First-principles data

With PBEsol+SOC, we obtain for SrBaZr2O6 (Fm-3m) (remark: doubtful: it includes the strain energy of another functional's geometry) an energy relative to the ordered Amm2 structure of 3.157 meV/atom.